[r2SCAN+rVV10] monoclinic NaCdInSb₂ (P2/m): calculated Eg = 0.00 eV
[r²SCAN] Fe3Ir5B2 (P4/mbm): energy lowering from the most stable collinear to a spiral spin structure = 0.0 meV per magnetic atom, spin rotation per unit length along the spiral propagation direction = 0 ° per nm, angular deviation δθ from collinearity for the nearest twisted spin pair in the magnetic spiral = 0.00 degrees
[r2SCAN+rVV10] Ir2WO7 (P-1): ΔEf = -1.45 eV per atom
[r2SCAN+rVV10] monoclinic Zn₂InCrS₅ (Cm): ΔEf = -0.90 eV per atom
[GGA-PBEsol] La4NiTi2N7 (P42/mmc): ΔEf = -1.42 eV per atom
[r²SCAN] triclinic AuScO (P1̄): net spin moment = 0.00 μ_B/atom
[r2SCAN with spin-orbit coupling in second variation] MnTiO3 (R3c): orbital magnetic moment of the most magnetic atom (r2SCAN) = -0.002 μ_B
[r²SCAN] trigonal Y₂PaC₂ (P3̄m1): largest local moment = 0.09 μ_B, magnetization = 0.05 T, unsigned degree of spin polarisation at EF = 27 %